Simulation summary

Q: What does PET-OMAD-S (machine-learned potential) give for Mg on the Be site in anti-bixbyite Be₃P₂ (1 of 24 replaced)?
A: The substitution energy is -0.1 eV.

Q: What does r2SCAN+D3(BJ) give for Al substituting for Mo in WMoS2Te2 [Cm] (1 in 6)?
A: The substitution energy is 2.7 eV.

Q: What does revPBE give for Hg on the Zn site in Al₃Zn₂ [C2/m] (1 of 14 replaced) (remark: doubtful: it includes the strain energy of another functional's geometry)?
A: The substitution energy is -0.2 eV.

Task: estimate the optB88-vdW result for S on the Ge site in wurtzite Si₀.₅Ge₀.₅ (1 of 18 replaced) (remark: doubtful: it includes the strain energy of another functional's geometry).
Answer: substitution energy 1.1 eV

Q: What does GGA-PBE give for Co on the Pt site (next to 1 Al, 3 P and 4 Ti) in AlPPt₂Ti₂ [R3m] (1 of 8 replaced)?
A: The substitution energy is 0.7 eV.

Task: estimate the PET-MAD-S 1.6 (machine-learned potential) result for Ga on the Al site in AlBMo [C2/c] (1 of 10 replaced).
Answer: substitution energy 0.4 eV

Q: What does AM05 give for Sb substituting for Sn in GeSi2C2Sn [I-4m2] (1 in 5) (remark: doubtful: it includes the strain energy of another functional's geometry)?
A: The substitution energy is 1.1 eV.

Q: What does PET-OMat-S+D3(BJ) (machine-learned potential) give for Sb on the Se site in La₂O₂Se [P-3m1] (1 of 6 replaced)?
A: The substitution energy is 3.5 eV.

Q: What does GGA-PBE give for Ge substituting for Si (site 1 of 2) in NaSi [C2/c] (1 in 16) (remark: doubtful: it includes the strain energy of another functional's geometry)?
A: The substitution energy is -0.2 eV.

Q: What does PET-MAD-S 1.6 (machine-learned potential) give for Mg on the In site in InN₃Sc₂ [P-3m1] (1 of 8 replaced)?
A: The substitution energy is -1.7 eV.

Q: What does GGA-PBEsol give for Ge substituting for Bi in Li6SbBi [R-3m] (under -0.5% of biaxial strain in the (0001) plane ({111} on the underlying cubic axes), 1 in 4) (remark: doubtful)?
A: The substitution energy is 1.1 eV.

Task: estimate the SevenNet-l3i5+D3(BJ) (machine-learned potential) result for Ti substituting for Sc (site 2 of 2) in YScAlN3 [P1] (1 in 4).
Answer: substitution energy 0.7 eV

Q: What does PET-MAD-S 1.6 (machine-learned potential) give for Zn on the In site in IIn [C2/c] (1 of 14 replaced)?
A: The substitution energy is 1.1 eV.

Q: What does PET-MAD-S 1.6 (machine-learned potential) give for In on the Mg site in Mg₂Pb [Fm-3m] (1 of 16 replaced)?
A: The substitution energy is 0.8 eV.

Task: estimate the GGA-PBE result for Bi on the Sn site (site 5 of 6) in Ge₃Si₅Sn₆ [P1] (1 of 12 replaced).
Answer: substitution energy 0.5 eV

Task: estimate the r²SCAN result for I on the Te site (site 4 of 4) in ordered Sn₀.₂Ge₀.₈Se₀.₂Te₀.₈ [Cm] (1 of 12 replaced) (remark: doubtful: it includes the strain energy of another functional's geometry).
Answer: substitution energy 0.7 eV

Task: estimate the rev-vdW-DF2 result for Fe substituting for Sn in SnPtSe4 [P-3m1] (1 in 4) (remark: doubtful).
Answer: substitution energy 0.1 eV

Task: estimate the revPBE result for Al on the Be site in chalcopyrite BeGeP₂ (1 of 8 replaced) (remark: doubtful: it includes the strain energy of another functional's geometry).
Answer: substitution energy 0.6 eV

Q: What does GGA-PBEsol give for Ga substituting for In in Sc3InN4 [Pmmm] (1 in 4)?
A: The substitution energy is -0.5 eV.

Task: estimate the PBE+D3 result for Bi substituting for Si (site 2 of 2) in GeSi5N8 [I-4] (1 in 20) (remark: doubtful: it includes the strain energy of another functional's geometry).
Answer: substitution energy 6.4 eV

Task: estimate the GGA-PBE result for Zn on the Al site in AlBN₂ [P3m1] (1 of 9 replaced) (remark: doubtful: it includes the strain energy of another functional's geometry).
Answer: substitution energy 4.4 eV

Task: estimate the GGA-PBE result for In on the Si site (10-fold site) in CuGe₂PdSi₂ [R3m] (1 of 8 replaced).
Answer: substitution energy -0.2 eV

Task: estimate the GGA-PBE result for Sb substituting for Se in Cu2AlGaSe4 [I-4] (1 in 16).
Answer: substitution energy 1.7 eV

Q: What does GGA-PBE give for Zn on the Co site in α′-CoFe (1 of 16 replaced)?
A: The substitution energy is 0.5 eV.

Q: What does r²SCAN give for Cu on the Zn site in In₂S₄Zn [I4₁/amd] (1 of 4 replaced) (remark: doubtful: it includes the strain energy of another functional's geometry)?
A: The substitution energy is 1.8 eV.

Q: What does DFT-LDA give for Zn on the Al site in Al₂Th [Fd-3m] (1 of 16 replaced) (remark: doubtful: it includes the strain energy of another functional's geometry)?
A: The substitution energy is 0.3 eV.

Task: estimate the GGA-PBEsol result for Cl substituting for C in LaB4C2 [Amm2] (1 in 8) (remark: doubtful: it includes the strain energy of another functional's geometry).
Answer: substitution energy 1.0 eV

Q: What does MACE-MPA-0 (machine-learned potential) give for Ga substituting for Pt in W6RhPt [P4/mmm] (1 in 4)?
A: The substitution energy is 0.6 eV.

Q: What does PET-OMat-S (machine-learned potential) give for In on the Sb site in rocksalt SbSn (1 of 16 replaced)?
A: The substitution energy is 0.3 eV.

Task: estimate the r²SCAN result for Al on the Ge site (site 2 of 5) in ordered Ge₀.₉Si₀.₁ [I-4m2] (1 of 27 replaced).
Answer: substitution energy 0.4 eV

Task: estimate the PET-OMAD-S (machine-learned potential) result for Sb on the P site (site 2 of 3) in ordered Ta₀.₅Nb₀.₅Mo₂P₃ [Cm] (1 of 12 replaced).
Answer: substitution energy 2.5 eV

Task: estimate the r2SCAN+D3(BJ) result for Se on the S site (next to 1 Nb and 2 W) in ordered NbW₀.₅Mo₀.₅S₄ [Pmm2] (1 of 16 replaced).
Answer: substitution energy 0.5 eV